First-principles data

Task: estimate the DFT (r2SCAN) result for Mg2NiCuGe2 (space group Ibam).
Answer: width of the photon-energy range with hyperbolic dispersion 0.00 eV and average interband ε₂ between 800 and 2500 nm 25

Task: estimate the DFT (r2SCAN) result for Ir4Zn2InSn (space group P4/mmm, No. 123).
Answer: calculated Eg^SOC 0.00 eV